Y2ScN3 [P-3m1]; a photodiode's simulation (drift-diffusion, with HSE06's gap and AMSET on r²SCAN's bands); quantum efficiency at 355 nm 100 %